First-principles data

When the metal atom (of those within 4 Å) whose 1s level changes most at interstitial H (charge +1) in low-density amorphous structure of InGaZnO4 at 5.24 grams per cubic centimetre is calculated with LAK ΔSCF on r2SCAN geometries (remark: not checked against measurements; a learned potential made the glass; some sites include a lasting rearrangement of the glass), the 1σ spread of the Zn 2p core-level binding-energy shift over 16 sites where that atom is Zn is 0.29 eV.